Calculated properties

formula  space group  system  theory  result
ZrPt₃Si₃Ge  Pm, No. 6  -  PET-OMAD-S (machine-learned potential)  B0 150 GPa
inverse spinel MgGa2O4  Imma  -  SevenNet-l3i5 (machine-learned potential)  formation energy per atom -2.14 eV per atom
CaNi3Mn4O12  Im-3  -  PBE+U  largest on-site spin moment 3.050 μB
magnesium cadmium zinc sulfide (MgCd₂ZnS₄)  P3m1, No. 156  uniaxially strained by +2% along [11̄00], zero transverse strain  HSE06@PBE  calculated band gap 2.40 eV